Simulation summary

PBEsol+D3(BJ) gives Cu2CdSnS2Se2 in C2 (remark: doubtful: it includes the strain energy of another functional's geometry) an E_form of -0.4 eV atom⁻¹.
r²SCAN gives Pb2H2O2ClBr in P3m1 an E_form of -1.2 eV atom⁻¹.
PET-MAD-S 1.6 (machine-learned potential) predicts that LuHfZr2 in Cmmm has an E_form of 0.1 eV atom⁻¹.
SevenNet-0 (machine-learned potential) predicts that LuInNb2O8 in Cm has an E_form of -2.6 eV atom⁻¹.
MS0 predicts that Hf2TiS2Se4 in P-3m1 (remark: doubtful: it includes the strain energy of another functional's geometry) has an E_form of -1.4 eV atom⁻¹.
r²SCAN predicts that RhPt2Sn in P4/mmm has an E_form of -0.4 eV atom⁻¹.
PET-OMat-S (machine-learned potential) gives Hf3TiC2N2 in P4/mmm an E_form of -1.4 eV atom⁻¹.
LDA predicts that CsLiZnF6 in P312 (remark: doubtful: it relaxed to a cell whose proportions differ from the given one's by over 8%) has an E_form of -2.2 eV atom⁻¹.
LDA gives InGa5PBi5 in Pmm2 (remark: doubtful: it includes the strain energy of another functional's geometry) an E_form of 0.0 eV atom⁻¹.
r²SCAN predicts that RbAg2YCl6 in R-3 has an E_form of -1.8 eV atom⁻¹.
r2SCAN+SOC predicts that Sn2GePb5 in R3m has an E_form of 0.1 eV atom⁻¹.
GGA-PBEsol gives Hg3Cd2Se5 in R3m an E_form of -0.3 eV atom⁻¹.